Simulation summary

r²SCAN predicts that orthorhombic CaAuCdIn intermetallic (Cmc2_1) has a Fermi-level density of states of 0.39 per eV per atom. r²SCAN predicts that tetragonal LaIr2Al9 intermetallic (I4_1/amd) has a Fermi-level density of states of 0.38 per eV per atom. r²SCAN predicts that Cr3RuRh2 (P4/mmm) has a Fermi-level density of states of 1.08 per eV per atom. r²SCAN+U predicts that Ba2FeO4 (I4/mmm) has a Fermi-level density of states of 0.085 per eV per atom. r²SCAN predicts that monoclinic CrPtGa intermetallic (Cm) has a Fermi-level density of states of 0.32 per eV per atom. r²SCAN+rVV10 predicts that monoclinic calcium gold antimonide (Ca3AuSb) (P2_1/m) has a Fermi-level density of states of 0.34 per eV per atom. r²SCAN gives monoclinic Sc3CuGa3 intermetallic (C2/m) a Fermi-level density of states of 0.63 per eV per atom. r²SCAN predicts that rhombohedral lanthanum protactinium oxide (La6PaO12) (R-3) has a Fermi-level density of states of 0.53 per eV per atom. r²SCAN predicts that La4CeN5 (I4) has a Fermi-level density of states of 0.32 per eV per atom. r²SCAN gives rhombohedral MgIn6Ga8 intermetallic (R-3) a Fermi-level density of states of 0.43 per eV per atom. r²SCAN predicts that tetragonal palladium zinc arsenide (Pd6Zn2As) (P4_2/mnm) has a Fermi-level density of states of 0.38 per eV per atom. r²SCAN gives orthorhombic lanthanum palladium silicide (La3Pd5Si) (Imma) a Fermi-level density of states of 0.47 per eV per atom. r²SCAN+rVV10 predicts that Sr4SbAs2 (I-42d) has a Fermi-level density of states of 0.84 per eV per atom. r²SCAN+rVV10 predicts that monoclinic bismuth indium sulfide (BiInS2) (C2/m) has a Fermi-level density of states of 0.030 per eV per atom. r²SCAN gives trigonal Pd7Cu2 intermetallic (P-31m) a Fermi-level density of states of 1.26 per eV per atom. r²SCAN predicts that Pd7Te (Fm-3m) has a Fermi-level density of states of 1.29 per eV per atom.